DFT results

hydroxylated monoclinic HfO2 (-111) facet with 2.3 terminal OH and 2.3 μ-OH groups per nm², N atom (in C10H24N3W; bonded to 2 C and W, and to Hf of the surface) of the adsorbed product of the step O-H* + W(NtBu)2(NMe2)2 → O-W(NtBu)2(NMe2)* + HNMe2, at a coverage of 0.76/nm²
functional: PBEsol ΔSCF on r2SCAN+rVV10 geometries
remark: its lab check passed, but had no case like this; the product may have lower forms
EB(N 1s) (adsorbate-free surface E_vac = 0, calibrated to one experimental line): 403.55 eV

bare β-Si3N4(0001), N atom (bonded to 2 C and Si, and to Si of the surface; N-C 1.49 to 1.51 Å, N-Si 2.13 Å, N-surface Si 1.81 Å) of intact adsorbed SiH2(NEt2)2, coverage 0.67 per nm²
functional: HSE06 ΔSCF on r2SCAN+rVV10 geometries
remark: its lab check passed, but had no case like this; the surface is metastable, as it has a lower form; partly dissociated, with a bond stretched by over 18%; at best metastable, as a reacted form is lower
EB(N 1s) (adsorbate-free surface E_vac = 0, calibrated to one experimental line): 404.73 eV
XPS chemical shift of N 1s from the substrate component: 2.08 eV

low-cristobalite SiO2 (101) facet terminated by single silanols at 4.9/nm², N atom (in a molecule with no bond to the surface; bonded to 2 C and Zr; one of 4 alike) of intact adsorbed Zr(NMe2)4, at a coverage of 0.61/nm²
functional: PBEsol ΔSCF on r2SCAN+rVV10 geometries
remark: its lab check passed, but had no case like this; at best metastable, as a reacted form is lower
EB(N 1s) (adsorbate-free surface E_vac = 0, calibrated to one experimental line): 403.67 eV

NH-terminated TiN(111) (1 ML of NH on the sites of the next N layer), surface N atom (bonded to 3 Ti, and to Ti of the adsorbate; level with the adsorbate-free surface's top heavy atom) beside the adsorbed product of the step N-H* + TiI4 → N-TiI3* + HI, at a coverage of 1.08/nm²
functional: PBEsol ΔSCF on r2SCAN+rVV10 geometries
remark: its lab check passed, but had no case like this; an idealized termination; the product may have lower forms
N 1s core-level binding energy (CLBE, Fermi-level reference, aligned to one measured peak): 396.38 eV
XPS chemical shift of N 1s from the substrate component: -1.06 eV